With CCSD(T)//ωB97X-D3(BJ), we obtain for the gas-phase ion-pair formation e⁻ + InClI2 → InI2⁺ + Cl⁻ + e⁻ (remark: not checked against measurements) a 0 K thermochemical threshold energy of 7.46 eV.
Calculations on the process RuCl2Br2(g) + e⁻ → RuClBr2(g) + Cl⁺(g) + 2e⁻ with B2GP-PLYP-D3(BJ)//ωB97X-D3(BJ) (remark: not checked against measurements) yield a 0 K thermochemical threshold energy of 15.62 eV.
With ωB97M-V//ωB97X-D3(BJ), we obtain for the gas-phase dissociative ionization e⁻ + MgCl(OMe) → Mg(OMe)⁺ + Cl + 2 e⁻ (remark: not checked against measurements) a 0 K thermochemical threshold energy of 12.14 eV.
With r2SCAN-D4//ωB97X-D3(BJ), we obtain for the process HCHO(g) + e⁻ → CH2(g) + O⁺(g) + 2e⁻ (remark: not checked against measurements) a 0 K thermochemical threshold energy of 21.08 eV.
With ωB97M-V//ωB97X-D3(BJ), we obtain for the reaction CHFBrI(g) + e⁻ → CHFI⁺(g) + Br(g) + 2e⁻ a 0 K thermochemical threshold energy of 10.77 eV.
With ωB97M-V//ωB97X-D3(BJ), we obtain for the reaction ReOF2(g) + e⁻ → ReF2⁺(g) + O(g) + 2e⁻ (remark: not checked against measurements) a 0 K thermochemical threshold energy of 15.86 eV.
With PBE0-D3(BJ)//ωB97X-D3(BJ), we obtain for the gas-phase dissociative ionization e⁻ + Al(OMe) → Al⁺ + OCH3 + 2 e⁻ (remark: not checked against measurements) a 0 K thermochemical threshold energy of 10.87 eV.
With ωB97M-V//ωB97X-D3(BJ), we obtain for the dissociative attachment process e + CHI → H⁻ + CI in the gas phase (remark: not checked against measurements; a ground state's spin is unsure) a 0 K thermochemical threshold energy of 2.75 eV.